First-principles data

At the VASP (PBE) level, Pd on Rh(100) (substrate temperature 410 K, deposition rate 0.5 ML/s) shows an intralayer diffusion barrier of 0.694 eV, an E_a for step descent of 0.729 eV, a log10 of the number of islands per cm² of 12.73, a proportion of seed left uncovered after 1 monolayers of 22.0 % and a fraction of atoms incorporated into the seed layer by exchange of 0.0 %.

At the DFT (PBE) level, Rh/Rh(100) (T = 670 K, F = 1.2 ML/s) shows an intralayer diffusion barrier of 0.912 eV and an E_a for step descent of 1.21 eV.

According to DFT (PBE), Au on Pd(100) (strain +2%, substrate temperature 325 K, deposition rate 0.001 ML/s) has an intralayer diffusion barrier of 0.633 eV.

At the DFT (PBE) level, Cu on Pd(100) (strain −2%, substrate temperature 405 K, deposition rate 0.02 ML/s) shows an intralayer diffusion barrier of 0.634 eV and an E_a for step descent of 0.487 eV.

At the DFT (PBE) level, Pd/Pd(100) (T = 370 K, F = 0.3 ML/s) shows an intralayer diffusion barrier of 0.730 eV and an E_a for step descent of 0.856 eV.